Simulation summary

Calculations on a neutral Zr-on-Sn antisite in A15 Zr3Sn in Pm-3n (32-atom cell) with DFT-PBE yield a near-Fermi-level density of states (DOS, window half-width ≈ 0.4 eV) of 1.190 states/eV per atom.
With DFT-PBE, we obtain for Ag substituting for Pt in orthorhombic PtSi in Pnma (25% Ag) a near-Fermi-level density of states (DOS, window half-width ≈ 0.4 eV) of 0.320 states/eV per atom.
With DFT-PBE, we obtain for Zn4ZrSb2As2 in P4/mmm a near-Fermi-level density of states (DOS, window half-width ≈ 0.4 eV) of 0.270 states/eV per atom.
Calculations on YRh2Ge2 in I4/mmm with DFT-PBEsol yield a near-Fermi-level density of states (DOS, window half-width ≈ 0.4 eV) of 0.476 states/eV per atom.
With DFT-PBE, we obtain for Hf2Pd in I4/mmm a near-Fermi-level density of states (DOS, window half-width ≈ 0.4 eV) of 0.666 states/eV per atom.
Calculations on ReSSe in R3m with PBE+D3(BJ) yield a near-Fermi-level density of states (DOS, window half-width ≈ 0.4 eV) of 0.655 states/eV per atom.
With DFT (r2SCAN), we obtain for Ga substituting for Si (next to 3 Ni and 6 Pd) in PdNiSi in P31m (1 in 9) a near-Fermi-level density of states (DOS, window half-width ≈ 0.4 eV) of 0.277 states/eV per atom.
Calculations on a neutral nitrogen monovacancy (4-fold site) in YMo4N5 in P4/mmm (calculated in a cell of 30 atoms) with DFT-PBE yield a near-Fermi-level density of states (DOS, window half-width ≈ 0.4 eV) of 0.626 states/eV per atom.
With DFT (LDA), we obtain for palladium substituting for ruthenium (next to 6 Pt and 6 Ru) in Ru2Pt in R32 (1 in every 16 substituted) a near-Fermi-level density of states (DOS, window half-width ≈ 0.4 eV) of 1.209 states/eV per atom.
Calculations on Heusler LiPd2Ge in Fm-3m with r2SCAN+D3(BJ) yield a near-Fermi-level density of states (DOS, window half-width ≈ 0.4 eV) of 0.408 states/eV per atom.
With DFT (LDA), we obtain for a neutral Mo-on-Nb antisite in NbMoS4 in P-6m2 (24-atom cell) (remark: doubtful) a near-Fermi-level density of states (DOS, window half-width ≈ 0.4 eV) of 0.306 states/eV per atom.
With WC, we obtain for tungsten substituting for niobium in TiNbCo4 in F-43m (1 in every 4 substituted) a near-Fermi-level density of states (DOS, window half-width ≈ 0.4 eV) of 1.535 states/eV per atom, a spin polarisation in the vicinity of the Fermi level of -10.43 % and a maximum site-projected spin moment of 0.414 μ_B.
Calculations on As substituting for Se (site 4 of 4) in Hf3Ta2S6Se4 in P3m1 (1 in 12) with rev-vdW-DF2 yield a near-Fermi-level density of states (DOS, window half-width ≈ 0.4 eV) of 0.338 states/eV per atom.
Calculations on selenium substituting for chlorine (next to 1 Fe and 4 Li) in Li4CuFeCl8 in C2/m (12.5% Se doping) with BLYP (remark: doubtful) yield a near-Fermi-level density of states (DOS, window half-width ≈ 0.4 eV) of 0.316 states/eV per atom and a spin polarisation in the vicinity of the Fermi level of -41.87 %.
With PBE+D3(BJ), we obtain for aluminum substituting for platinum in PtSeTe in P3m1 (1 in every 9 substituted) a near-Fermi-level density of states (DOS, window half-width ≈ 0.4 eV) of 0.326 states/eV per atom.
Calculations on Hf2Zr2N3 in R3m (with -0.8% equibiaxial strain parallel to (0001) in the ordered crystal's frame) with DFT-PBE (remark: doubtful) yield a near-Fermi-level density of states (DOS, window half-width ≈ 0.4 eV) of 0.442 states/eV per atom.
With DFT (LDA), we obtain for boron substituting for carbon in Si3C in R3m (6.25% B doping) a near-Fermi-level density of states (DOS, window half-width ≈ 0.4 eV) of 0.207 states/eV per atom.
Calculations on arsenic substituting for phosphorus in BaMn2P2 in I4/mmm (1 in every 10 substituted) with revPBE yield a near-Fermi-level density of states (DOS, window half-width ≈ 0.4 eV) of 0.673 states/eV per atom, a spin polarisation in the vicinity of the Fermi level of -34.42 %, a net spin magnetization integrated over the cell of 14.89 μ_B and a maximum site-projected spin moment of 1.579 μ_B.
Calculations on a neutral niobium-on-tantalum antisite defect in ordered Ta0.2Nb0.8N in P-6m2 (calculated in a cell of 40 atoms) with DFT-PBEsol yield a near-Fermi-level density of states (DOS, window half-width ≈ 0.4 eV) of 0.117 states/eV per atom.
Calculations on ordered Hf0.5Ti0.5Si2 in Amm2 with DFT-PBE yield a near-Fermi-level density of states (DOS, window half-width ≈ 0.4 eV) of 0.286 states/eV per atom.
Calculations on Mo3ReS5Se3 in Pm with DFT (r2SCAN) yield a near-Fermi-level density of states (DOS, window half-width ≈ 0.4 eV) of 0.247 states/eV per atom.
Calculations on tungsten substituting for zirconium in cubic ZrC (1 in every 16 substituted) with DFT (r2SCAN) yield a near-Fermi-level density of states (DOS, window half-width ≈ 0.4 eV) of 0.178 states/eV per atom.
Calculations on Ti substituting for Zr (11-fold site) in ω-Zr in P6/mmm (5.56% Ti) with DFT (LDA) yield a near-Fermi-level density of states (DOS, window half-width ≈ 0.4 eV) of 1.066 states/eV per atom.
Calculations on Hf6Zr8ON13 in P-1 with optB88-vdW yield a near-Fermi-level density of states (DOS, window half-width ≈ 0.4 eV) of 0.321 states/eV per atom.
Calculations on silver substituting for palladium in Pd2Si in Fm-3m (1 in every 16 substituted) with DFT-PBEsol (remark: doubtful: the average over energy may be far from the value at the Fermi level itself, and can even change the other way) yield a near-Fermi-level density of states (DOS, window half-width ≈ 0.4 eV) of 0.470 states/eV per atom.
With r2SCAN+rVV10, we obtain for As substituting for S (site 1 of 2) in Sn2S2SeTe in P3m1 (25% As) a near-Fermi-level density of states (DOS, window half-width ≈ 0.4 eV) of 0.370 states/eV per atom.
Calculations on In substituting for Mg in MgSnAs2 in R3m (25% In) with LDA+SOC yield a near-Fermi-level density of states (DOS, window half-width ≈ 0.4 eV) of 0.170 states/eV per atom.
With DFT (r2SCAN), we obtain for a neutral hafnium-on-zirconium antisite defect (next to 3 C and 3 N) in HfZr2CN2 in P3m1 (calculated in a cell of 24 atoms) a near-Fermi-level density of states (DOS, window half-width ≈ 0.4 eV) of 0.285 states/eV per atom.
With DFT (r2SCAN), we obtain for platinum substituting for nickel (next to 2 Au, 6 In and 2 Ni) in NiAuIn2 in C2/m (11.1% Pt doping) a near-Fermi-level density of states (DOS, window half-width ≈ 0.4 eV) of 0.382 states/eV per atom.
With DFT-PBEsol, we obtain for lead substituting for aluminum in L12 YAl3 in Pm-3m (1 in every 24 substituted) a near-Fermi-level density of states (DOS, window half-width ≈ 0.4 eV) of 0.335 states/eV per atom.
With r2SCAN+rVV10, we obtain for I substituting for Te in Pt2S2SeTe in Pm (1 in 4) a near-Fermi-level density of states (DOS, window half-width ≈ 0.4 eV) of 0.266 states/eV per atom.
Calculations on Hf4WC5 in Immm with DFT-PBE yield a near-Fermi-level density of states (DOS, window half-width ≈ 0.4 eV) of 0.249 states/eV per atom.